First-principles data

According to GW (G0W0 from r2SCAN), CdPb4S3Se2 in I4/mmm (+1.2% [001] uniaxial strain) has a calculated band gap E_g of 0.95 eV.